DFT results

With PBE, we obtain for the (110) face of half-Heusler LuPtBi (7.1 Å film) a mean distance to the nearest neighbour of 2.828 Å, a distance between the film's outermost nuclei of 5.222 Å and a shortest distance between two atoms of 2.725 Å.